Calculated properties

Q: What does r2SCAN give for RbBa4Nb11O22 (P4/mmm)?
A: The cohesive energy is 6.55 eV/atom and the DOS at EF is 0.149 per eV per atom.

Q: What does r2SCAN give for Ca15Ge9O32 (P1)?
A: The cohesive energy is 5.50 eV/atom.

Q: What does r2SCAN give for Ta7In2C6 (P-3m1)?
A: The cohesive energy is 7.66 eV/atom and the DOS at EF is 0.257 per eV per atom.

Q: What does r2SCAN give for Hf3In2N2 (R-3m)?
A: The cohesive energy is 5.89 eV/atom and the DOS at EF is 0.564 per eV per atom.

Task: estimate the r²SCAN+rVV10 result for Sc4GeSi2Te (Cmcm).
Answer: cohesive energy 5.14 eV/atom and DOS at EF 0.478 per eV per atom